Simulation summary

We ran LAK on r2SCAN geometries on the metal atom (of those within 4 Å) whose 1s level changes most at an O vacancy (charge +2) in amorphous In-Ga oxide (In:Ga = 1:1) (remark: such values missed their lab check, which had only other elements; a learned potential made the glass; some sites include a lasting rearrangement of the glass) and found that its absolute value of C_Q(¹¹⁵In), averaged over 10 In-occupied sites is 238 MHz, its ¹¹⁵In C_Q magnitude (min. of 10 In sites) is 96 MHz, its largest ¹¹⁵In NMR quadrupolar coupling magnitude C_Q among 10 sites where the atom in question is indium is 386 MHz, its SD (1σ) of abs(C_Q) for ¹¹⁵In over 10 In sites is 87 MHz, its absolute value of C_Q(¹¹⁵In), averaged over the 4 sites with 5-fold oxygen coordination is 205 MHz and its absolute value of C_Q(¹¹⁵In), averaged over the 4 sites with 6-fold oxygen coordination is 240 MHz.

When the metal atom (of those within 4 Å) whose 1s level changes most at an O vacancy (charge +2) in amorphous In-Zn oxide (In:Zn = 2:1) is calculated with r²SCAN (remark: such values missed their lab check, which had only other elements; a learned potential made the glass; some sites include a lasting rearrangement of the glass), the absolute value of C_Q(¹¹⁵In), averaged over 5 In-occupied sites is 225 MHz, the ¹¹⁵In C_Q magnitude (min. of 5 In sites) is 168 MHz, the largest ¹¹⁵In NMR quadrupolar coupling magnitude C_Q among 5 sites where the atom in question is indium is 345 MHz and the SD (1σ) of abs(C_Q) for ¹¹⁵In over 5 In sites is 69 MHz.

When a metal with a share of the trapped electrons at interstitial H (charge -1; with two electrons trapped on metals) in amorphous InGaZnO4 of low density (4.75 g/cm³) is calculated with r²SCAN (remark: such values missed their lab check, which had only other elements; a learned potential made the glass; some sites may ionize in a larger cell; some sites include a lasting rearrangement of the glass; most sites are probably less stable than at charge +1), the absolute value of C_Q(¹¹⁵In), averaged over 32 In-occupied sites is 316 MHz, the ¹¹⁵In C_Q magnitude (min. of 32 In sites) is 145 MHz, the largest ¹¹⁵In NMR quadrupolar coupling magnitude C_Q among 32 sites where the atom in question is indium is 485 MHz, the SD (1σ) of abs(C_Q) for ¹¹⁵In over 32 In sites is 85 MHz, the absolute value of C_Q(¹¹⁵In), averaged over the 6 sites with 2-fold oxygen coordination is 373 MHz and the absolute value of C_Q(¹¹⁵In), averaged over the 17 sites with 3-fold oxygen coordination is 323 MHz.

We ran LAK on r2SCAN geometries on a metal with a share of the trapped electrons at interstitial H (charge -1; with two electrons trapped on metals) in amorphous InGaZnO_x (In/Ga/Zn molar ratio 3/1/2) (remark: such values missed their lab check, which had only other elements; a learned potential made the glass; most sites may ionize in a larger cell; some sites aren't minima in HSE06; some sites include a lasting rearrangement of the glass; most sites are probably less stable than at charge +1) and found that its absolute value of C_Q(¹¹⁵In), averaged over 28 In-occupied sites is 275 MHz, its ¹¹⁵In C_Q magnitude (min. of 28 In sites) is 94 MHz, its largest ¹¹⁵In NMR quadrupolar coupling magnitude C_Q among 28 sites where the atom in question is indium is 427 MHz, its SD (1σ) of abs(C_Q) for ¹¹⁵In over 28 In sites is 87 MHz, its absolute value of C_Q(¹¹⁵In), averaged over the 10 sites with 3-fold oxygen coordination is 342 MHz and its absolute value of C_Q(¹¹⁵In), averaged over the 12 sites with 4-fold oxygen coordination is 273 MHz.

We ran r²SCAN on a metal with a share of the trapped electrons at an O vacancy (charge 0) in amorphous InGaZnO_x (In/Ga/Zn molar ratio 2/1/2) (remark: such values missed their lab check, which had only other elements; a learned potential made the glass; some sites may ionize in a larger cell) and found that its absolute value of C_Q(¹¹⁵In), averaged over 12 In-occupied sites is 208 MHz, its ¹¹⁵In C_Q magnitude (min. of 12 In sites) is 67 MHz, its largest ¹¹⁵In NMR quadrupolar coupling magnitude C_Q among 12 sites where the atom in question is indium is 368 MHz, its SD (1σ) of abs(C_Q) for ¹¹⁵In over 12 In sites is 102 MHz, its absolute value of C_Q(¹¹⁵In), averaged over the 7 sites with 4-fold oxygen coordination is 199 MHz and its absolute value of C_Q(¹¹⁵In), averaged over the 3 sites with 5-fold oxygen coordination is 143 MHz.

When a metal with a share of the trapped electrons at an O vacancy (charge 0) in amorphous InGaZnO_x (In/Ga/Zn molar ratio 4/1/1) is calculated with HSE06 on r2SCAN geometries (remark: such values missed their lab check, which had only other elements; a learned potential made the glass; some sites may ionize in a larger cell; some sites aren't minima in HSE06; some sites include a lasting rearrangement of the glass), the absolute value of C_Q(¹¹⁵In), averaged over 16 In-occupied sites is 248 MHz, the ¹¹⁵In C_Q magnitude (min. of 16 In sites) is 116 MHz, the largest ¹¹⁵In NMR quadrupolar coupling magnitude C_Q among 16 sites where the atom in question is indium is 349 MHz, the SD (1σ) of abs(C_Q) for ¹¹⁵In over 16 In sites is 68 MHz, the absolute value of C_Q(¹¹⁵In), averaged over the 11 sites with 4-fold oxygen coordination is 268 MHz and the absolute value of C_Q(¹¹⁵In), averaged over the 3 sites with 5-fold oxygen coordination is 203 MHz.

When a metal with a share of the trapped electrons at interstitial H (charge -1; with two electrons trapped on metals) in amorphous In-Ga-Zn oxide (In:Ga:Zn = 5:1:6) is calculated with r²SCAN (remark: such values missed their lab check, which had only other elements; a learned potential made the glass; most sites may ionize in a larger cell; some sites aren't minima in HSE06; most sites include a lasting rearrangement of the glass; most sites are probably less stable than at charge +1), the absolute value of C_Q(¹¹⁵In), averaged over 17 In-occupied sites is 305 MHz, the ¹¹⁵In C_Q magnitude (min. of 17 In sites) is 165 MHz, the largest ¹¹⁵In NMR quadrupolar coupling magnitude C_Q among 17 sites where the atom in question is indium is 400 MHz, the SD (1σ) of abs(C_Q) for ¹¹⁵In over 17 In sites is 59 MHz, the absolute value of C_Q(¹¹⁵In), averaged over the 9 sites with 3-fold oxygen coordination is 322 MHz and the absolute value of C_Q(¹¹⁵In), averaged over the 8 sites with 4-fold oxygen coordination is 286 MHz.

When the metal atom (of those within 4 Å) whose 1s level changes most at interstitial H (charge +1) in amorphous In-Ga-Zn oxide (In:Ga:Zn = 2:1:1) is calculated with LAK on r2SCAN geometries (remark: such values missed their lab check, which had only other elements; a learned potential made the glass; some sites include a lasting rearrangement of the glass), the absolute value of C_Q(¹¹⁵In), averaged over 17 In-occupied sites is 252 MHz, the ¹¹⁵In C_Q magnitude (min. of 17 In sites) is 117 MHz, the largest ¹¹⁵In NMR quadrupolar coupling magnitude C_Q among 17 sites where the atom in question is indium is 361 MHz, the SD (1σ) of abs(C_Q) for ¹¹⁵In over 17 In sites is 75 MHz, the absolute value of C_Q(¹¹⁵In), averaged over the 9 sites with 5-fold oxygen coordination is 262 MHz and the absolute value of C_Q(¹¹⁵In), averaged over the 8 sites with 6-fold oxygen coordination is 240 MHz.

When a metal with a share of the trapped electrons at an O vacancy (charge 0) in amorphous InGaZnO_x (In/Ga/Zn molar ratio 3/2/1) is calculated with r²SCAN (remark: such values missed their lab check, which had only other elements; a learned potential made the glass; some sites may ionize in a larger cell; some sites aren't minima in HSE06), the absolute value of C_Q(¹¹⁵In), averaged over 9 In-occupied sites is 248 MHz, the ¹¹⁵In C_Q magnitude (min. of 9 In sites) is 152 MHz, the largest ¹¹⁵In NMR quadrupolar coupling magnitude C_Q among 9 sites where the atom in question is indium is 349 MHz and the SD (1σ) of abs(C_Q) for ¹¹⁵In over 9 In sites is 74 MHz.

We ran HSE06 on r2SCAN geometries on a metal with a share of the trapped electrons at an O vacancy (charge 0) in non-crystalline In-Zn oxide of metal composition In:Zn = 5:1 (remark: such values missed their lab check, which had only other elements; a learned potential made the glass; most sites may ionize in a larger cell; some sites aren't minima in HSE06; some sites include a lasting rearrangement of the glass) and found that its absolute value of C_Q(¹¹⁵In), averaged over 10 In-occupied sites is 251 MHz, its ¹¹⁵In C_Q magnitude (min. of 10 In sites) is 159 MHz, its largest ¹¹⁵In NMR quadrupolar coupling magnitude C_Q among 10 sites where the atom in question is indium is 367 MHz, its SD (1σ) of abs(C_Q) for ¹¹⁵In over 10 In sites is 73 MHz, its absolute value of C_Q(¹¹⁵In), averaged over the 3 sites with 3-fold oxygen coordination is 259 MHz and its absolute value of C_Q(¹¹⁵In), averaged over the 3 sites with 4-fold oxygen coordination is 242 MHz.

When the nearest metal to an H on metal at an O vacancy holding one H (charge +1) in non-crystalline In-Ga oxide of metal composition In:Ga = 3:1 is calculated with LAK on r2SCAN geometries (remark: such values missed their lab check, which had only other elements; a learned potential made the glass; some sites include a lasting rearrangement of the glass), the absolute value of C_Q(¹¹⁵In), averaged over 5 In-occupied sites is 259 MHz, the ¹¹⁵In C_Q magnitude (min. of 5 In sites) is 120 MHz, the largest ¹¹⁵In NMR quadrupolar coupling magnitude C_Q among 5 sites where the atom in question is indium is 508 MHz and the SD (1σ) of abs(C_Q) for ¹¹⁵In over 5 In sites is 147 MHz.

When a metal with a share of the trapped electrons at interstitial H (charge -1; with two electrons trapped on metals) in amorphous In-Ga-Zn oxide (In:Ga:Zn = 1:2:1) is calculated with LAK on r2SCAN geometries (remark: such values missed their lab check, which had only other elements; a learned potential made the glass; some sites may ionize in a larger cell; most sites include a lasting rearrangement of the glass; most sites are probably less stable than at charge +1), the absolute value of C_Q(¹¹⁵In), averaged over 14 In-occupied sites is 337 MHz, the ¹¹⁵In C_Q magnitude (min. of 14 In sites) is 214 MHz, the largest ¹¹⁵In NMR quadrupolar coupling magnitude C_Q among 14 sites where the atom in question is indium is 460 MHz, the SD (1σ) of abs(C_Q) for ¹¹⁵In over 14 In sites is 70 MHz, the absolute value of C_Q(¹¹⁵In), averaged over the 5 sites with 3-fold oxygen coordination is 379 MHz and the absolute value of C_Q(¹¹⁵In), averaged over the 7 sites with 4-fold oxygen coordination is 317 MHz.

We ran r²SCAN on the nearest metal to an H on metal at an O vacancy holding two H (charge 0) in amorphous In-Ga-Zn oxide (In:Ga:Zn = 5:1:3) (remark: such values missed their lab check, which had only other elements; a learned potential made the glass; some sites include a lasting rearrangement of the glass) and found that its absolute value of C_Q(¹¹⁵In), averaged over 6 In-occupied sites is 284 MHz, its ¹¹⁵In C_Q magnitude (min. of 6 In sites) is 182 MHz, its largest ¹¹⁵In NMR quadrupolar coupling magnitude C_Q among 6 sites where the atom in question is indium is 441 MHz and its SD (1σ) of abs(C_Q) for ¹¹⁵In over 6 In sites is 104 MHz.

When the metal atom (of those within 4 Å) whose 1s level changes most at an O vacancy (charge +2) in amorphous InGaZnO_x (In/Ga/Zn molar ratio 10/1/1) is calculated with r²SCAN (remark: such values missed their lab check, which had only other elements; a learned potential made the glass; some sites aren't minima in HSE06; some sites include a lasting rearrangement of the glass), the absolute value of C_Q(¹¹⁵In), averaged over 16 In-occupied sites is 276 MHz, the ¹¹⁵In C_Q magnitude (min. of 16 In sites) is 95 MHz, the largest ¹¹⁵In NMR quadrupolar coupling magnitude C_Q among 16 sites where the atom in question is indium is 549 MHz and the SD (1σ) of abs(C_Q) for ¹¹⁵In over 16 In sites is 128 MHz.

We ran r²SCAN on a metal with a share of the trapped electrons at an O vacancy (charge 0) in amorphous In-Ga-Zn oxide (In:Ga:Zn = 4:2:3) (remark: such values missed their lab check, which had only other elements; a learned potential made the glass; some sites may ionize in a larger cell; some sites include a lasting rearrangement of the glass) and found that its absolute value of C_Q(¹¹⁵In), averaged over 21 In-occupied sites is 233 MHz, its ¹¹⁵In C_Q magnitude (min. of 21 In sites) is 85 MHz, its largest ¹¹⁵In NMR quadrupolar coupling magnitude C_Q among 21 sites where the atom in question is indium is 453 MHz, its SD (1σ) of abs(C_Q) for ¹¹⁵In over 21 In sites is 92 MHz, its absolute value of C_Q(¹¹⁵In), averaged over the 3 sites with 3-fold oxygen coordination is 308 MHz and its absolute value of C_Q(¹¹⁵In), averaged over the 11 sites with 4-fold oxygen coordination is 251 MHz.

We ran LAK on r2SCAN geometries on the metal atom (of those within 4 Å) whose 1s level changes most at an O vacancy (charge +2) in non-crystalline In-Zn oxide of metal composition In:Zn = 1:1 (remark: such values missed their lab check, which had only other elements; a learned potential made the glass; some sites aren't minima in HSE06; some sites include a lasting rearrangement of the glass) and found that its absolute value of C_Q(¹¹⁵In), averaged over 7 In-occupied sites is 260 MHz, its ¹¹⁵In C_Q magnitude (min. of 7 In sites) is 174 MHz, its largest ¹¹⁵In NMR quadrupolar coupling magnitude C_Q among 7 sites where the atom in question is indium is 393 MHz and its SD (1σ) of abs(C_Q) for ¹¹⁵In over 7 In sites is 77 MHz.